DFT results

## CsInTi$_{2}$O$_{6}$ (I$\bar{4}$2m, No. 121), at 4 GPa
GGA-PBE results
remark: doubtful
hole mass (harmonic mean over directions): 5.234 m_e

## chalcopyrite AgGaSe2 (I-42d)
GGA-PBEsol results
remark: doubtful: the gap is so narrow that the bands may be inverted
hole mass (harmonic mean over directions): 0.084 m_e

## TaSbO$_{5}$ (P2/m, No. 10)
PBE+U results
hole mass (harmonic mean over directions): 1.595 m_e

## Pb$_{2}$P$_{2}$O$_{7}$ (P2$_{1}$/c, No. 14)
GGA-PBE results
remark: doubtful
hole mass (harmonic mean over directions): 1.439 m_e

## Sr3HfTi2O9 (P4/mmm), at 8 GPa
r²SCAN results
remark: doubtful
hole mass (harmonic mean over directions): 1.237 m_e

## TeBr$_{2}$ (P4$_{2}$/mnm, No. 136)
r2SCAN+D4 results
hole mass (harmonic mean over directions): 1.122 m_e

## CaZn3O4 (I-42m), -0.5% uniaxial strain along [100]
r²SCAN results
hole mass (harmonic mean over directions): 1.161 m_e

## Pb$_{2}$CuO$_{2}$Br (R$\bar{3}$m, No. 166)
revTPSS results
hole mass (harmonic mean over directions): 1.030 m_e

## tetragonal SrWO$_{4}$, at 5 GPa
GGA-PBEsol results
remark: doubtful
hole mass (harmonic mean over directions): 2.278 m_e

## Sn3GeSi2N8 (Pm), +1.5% uniaxial strain along [010]
GGA-PBE results
remark: doubtful
hole mass (harmonic mean over directions): 1.687 m_e

## HfTi$_{3}$O$_{8}$ (C2/m, No. 12), +1.5% uniaxial strain along [001]
GGA-PBE results
hole mass (harmonic mean over directions): 3.590 m_e
energy relative to the unstrained cell: 1.143 meV/atom
uniaxial stress, positive in tension: 2.215 GPa

## KBiHf$_{2}$O$_{6}$ (Amm2, No. 38), at 8 GPa
GGA-PBEsol results
hole mass (harmonic mean over directions): 1.642 m_e

## Mg3SnZn2O6 (Cm)
GGA-PBEsol results
hole mass (harmonic mean over directions): 1.953 m_e

## Zr$_{2}$TiGeO$_{8}$ (Cm, No. 8), at 20 GPa
GGA-PBEsol results
hole mass (harmonic mean over directions): 3.137 m_e

## GeSi$_{5}$N$_{8}$ (Pm, No. 6), +2% uniaxial strain along [100]
GFN1-xTB (tight binding) results
hole mass (harmonic mean over directions): 1.857 m_e
energy relative to the unstrained cell: 2.901 meV/atom
uniaxial stress, positive in tension: 4.088 GPa

## B20 OsSi
GGA-PBE results
remark: doubtful
hole mass (harmonic mean over directions): 1.189 m_e

## rhombohedral FeF$_{3}$ (R$\bar{3}$c, No. 167), +1.12% shear strain between [11-20] and [1-100]
GGA-PBEsol results
remark: doubtful
hole mass (harmonic mean over directions): 1.317 m_e

## vacancy-ordered double perovskite Cs2TeCl6 (Fm-3m), -1% uniaxial strain along [110]
LDA results
remark: doubtful
hole mass (harmonic mean over directions): 1.550 m_e

## alpha-Si$_{3}$N$_{4}$ (P31c, No. 159)
GGA-PBE results
remark: doubtful
hole mass (harmonic mean over directions): 1.418 m_e

## AgCuHgI$_{4}$ (P222, No. 16)
GGA-PBEsol results
hole mass (harmonic mean over directions): 0.478 m_e

## GaZnInO$_{4}$ (R3m, No. 160)
LDA results
remark: doubtful
hole mass (harmonic mean over directions): 1.073 m_e

## AsB3O6 (C2), +3% uniaxial strain along [001]
r²SCAN results
hole mass (harmonic mean over directions): 3.543 m_e
energy relative to the unstrained cell: 4.253 meV/atom
uniaxial stress, positive in tension: 4.607 GPa

## As$_{2}$SiTeO$_{8}$ (Pm, No. 6)
WC results
hole mass (harmonic mean over directions): 0.716 m_e

## MgHf$_{2}$O$_{5}$ (Cmcm, No. 63), +0.75% uniaxial strain along [001]
GGA-PBE results
remark: doubtful
hole mass (harmonic mean over directions): 1.069 m_e